HSE06-D3(BJ)//r²SCAN+rVV10 gives the etch step (*N)2SiF2 + HF(g) + MeOH(g) → (*N)SiF3 + *NH + CH3OH(g) (HF breaking the Si-N back bond, with MeOH as the proton's relay; once the site has reacted with 1 HF; the site also has a dative bond to *NH2) on (0001)-oriented β-Si3N4 covered by NH2 and NH species at respective areal densities of 6.0 and 6.0 per nm² (1.50 nm² cell) a computed thin-slab bandgap (before the etch step, surface states included) of 4.39 eV, a highest occupied orbital energy of the initial slab on the absolute vacuum scale of -5.19 eV, a lowest unoccupied orbital energy of the initial slab on the absolute vacuum scale of -0.80 eV, a computed HOMO–LUMO gap of the thin slab after the step (including surface states, any gaseous product removed) of 4.42 eV, a top of the slab's occupied states relative to vacuum at the end of the step, with any evolved gas removed of -5.13 eV and a bottom of the slab's unoccupied states relative to vacuum at the end of the step, with any evolved gas removed of -0.72 eV.
r²SCAN+rVV10 predicts that an atomic N adsorbate on Si(111) capped with one H per top Si atom (coverage 0.87 per nm²) (remark: at best metastable, as a reacted form is lower in r2SCAN+rVV10; a bond of the surface opens) has an adsorption-induced deformation energy of the surface of 3.61 eV, an interaction energy of adsorbate and substrate frozen in their adsorbed geometries of -7.61 eV, a nonlocal dispersion contribution to the adsorption energy of -0.10 eV, a ΔE_ZPE on adsorption of 0.11 eV and a maximum harmonic frequency of the adsorbate of 933 cm⁻¹.